First-principles data

At the HSE06 + SOC level, conduction-band electrons in Cu1 Pd1 Rb1 Se5 (No. 11) shows a S at carrier concentration 1e+18 cm⁻³ and T = 900 K of -698 uV/K, a S at carrier concentration 1e+19 cm⁻³ and T = 900 K of -500 uV/K, a S at carrier concentration 1e+20 cm⁻³ and T = 900 K of -306 uV/K and a S at carrier concentration 1e+21 cm⁻³ and T = 900 K of -137 uV/K. According to HSE06, Al2 P1 Sb1 (No. 122) has a high-frequency dielectric constant ε_∞ of 8.88, an index of refraction of 2.98, a linear birefringence of 0.003, a sub-gap reflectivity R of 0.248 and an α_el of 16.9 Å³ per formula unit. According to HSE06 + SOC, hole transport in Ba2 O1 Sb2 Zn2 (No. 194) has a S at carrier concentration 1e+18 cm⁻³ and T = 600 K of 416 uV/K, a S at carrier concentration 1e+19 cm⁻³ and T = 600 K of 233 uV/K and a S at carrier concentration 1e+20 cm⁻³ and T = 600 K of 110 uV/K. At the HSE06 + SOC level, conduction-band electrons in Bi1 F5 Ge1 (No. 1) shows a S at carrier concentration 1e+18 cm⁻³ and T = 900 K of -733 uV/K, a S at carrier concentration 1e+19 cm⁻³ and T = 900 K of -534 uV/K, a S at carrier concentration 1e+20 cm⁻³ and T = 900 K of -336 uV/K and a S at carrier concentration 1e+21 cm⁻³ and T = 900 K of -141 uV/K. According to r²SCAN+rVV10, In(SeO3)Cl (Pbca) (at 600 K) has an a-axis phonon thermal conductivity κ_ph of 2.8 W/m·K. According to r2SCAN, CaRhF6 (R-3) has a highest lattice vibrational frequency of 663 1/cm, a highest zone-center longitudinal optical phonon frequency of 663 1/cm, an average phonon frequency of 275 1/cm, a Debye temperature from the first moment of the phonon density of states of 528 K, a widest gap in the phonon density of states of 92 1/cm and a ZPE of 51.2 meV atom⁻¹. At the r2SCAN level, B1 Ga1 Mg2 O5 (No. 55) shows a hole Fröhlich coupling constant of 6.5 and a Fröhlich coupling constant α_e of 1.7. According to r2SCAN, omega-phase zirconium has a S11 + S12 at 0 K of 4.53 1/TPa, an elastic compliance S13 at 0 K of -0.98 1/TPa and an elastic compliance S33 at 0 K of 5.23 1/TPa.